ScNbO4 [C2/m]
functional: DFT-LDA
V/N: 13.1 Å^3/atom

LiZn2ScSe4 [I-42m], at 1.5 GPa
functional: PET-OMat-S (machine-learned potential)
V/N: 24.2 Å^3/atom